Simulation summary

| formula | case | theory | remark | shortest adsorbate–surface F–Hf distance [Å] | longest F–Hf(surf) bond length [Å] | vertical position with respect to the top non-H surface atom prior to adsorption [Å] |
|---|---|---|---|---|---|---|
| clean m-HfO₂(001) | F atom (bonded to 2 Hf of the surface) of reacted SiF4 (split into F3Si (on Hf and O) and F (on Hf)), coverage 0.95 per nm² | r2SCAN+rVV10 | the surface is metastable, as it has a lower form; other products may be lower | 2.05 | 2.23 | 0.3 |